Simulation summary

transition-state theory on rev-vdW-DF2//r²SCAN+rVV10 gives (dimethylamino)dimethyl(3,3,3-trifluoropropyl)silane adsorbed on TiN (100), bare (10 Pa gas pressure, 1.16 nm² cell) (remark: not checked against measurements) a log10 of the equilibrium fractional coverage by the intact molecule, ignoring reactions (250 °C) of -6.3.
transition-state theory on ωB97M-V//r²SCAN+rVV10 gives bis(acetylacetonato)dicarbonylruthenium adsorbed on a full inhibitor layer of acetic acid (bound by AcOH + OH* → C2H3O2* + H2O; 0.7 per nm²) on amorphous SiO₂ with a methylated surface, used as a model of SiOCH, having 2.8 Si-CH₃ and 1.4 OH per square nanometer (10 Pa gas pressure, 1.45 nm² cell) (remark: not checked against measurements; crowded by its periodic images; one patch of a glass that a learned potential made; the slab may have a lower form; with estimated vibrations) a log10 of the equilibrium fractional coverage by the intact molecule, ignoring reactions (250 °C) of -5.7.
transition-state theory on r²SCAN+rVV10 gives aniline adsorbed on monoclinic HfO₂(-111) chlorinated to 2.3 Cl/nm² at terminal sites and 6.9 Cl/nm² at bridging sites (10 Pa gas pressure, 1.31 nm² cell) (remark: not checked against measurements; includes the strain of a crowded layer) a log10 of the equilibrium fractional coverage by the intact molecule, ignoring reactions (250 °C) of -7.5.
transition-state theory on rev-vdW-DF2//r²SCAN+rVV10 predicts that trihydrido(trimethylamine)aluminium adsorbed on a full inhibitor layer of butanethiol (bound by BuSH → C4H9S* + ½ H2; 5.7 per nm²), less one molecule per cell, on bare Ru(0001) surface (10 Pa gas pressure, 1.57 nm² cell) (remark: not checked against measurements; with estimated vibrations) has a log10 of the equilibrium fractional coverage by the intact molecule, ignoring reactions (250 °C) of -8.8.
transition-state theory on r²SCAN+rVV10 predicts that tricarbonyl(trimethylenemethane)ruthenium adsorbed on a full inhibitor layer of (dimethylamino)trimethylsilane (bound by SiMe3(NMe2) → SiC5H14N* + ½ H2; 2.0 per nm²), less one molecule per cell, on bare Cu(100) surface (10 Pa gas pressure, 1.01 nm² cell) (remark: not checked against measurements; with estimated vibrations) has a log10 of the equilibrium fractional coverage by the intact molecule, ignoring reactions (250 °C) of 0.0.